First-principles data

formula	symmetry	method	5p orbital population per Cs atom (occupied states)	DOS-weighted average of E − E_VBM over occupied Cs 5p states [eV]	5s orbital population per Sn atom (occupied states)	DOS-weighted average of E − E_VBM over occupied Sn 5s states [eV]	5p orbital population per Sn atom (occupied states)	5p orbital population per I atom (occupied states)
Cs2Sn3I8	C2/m	r2SCAN+rVV10	6.0	-7.96	2.0	-5.19	1.6	5.4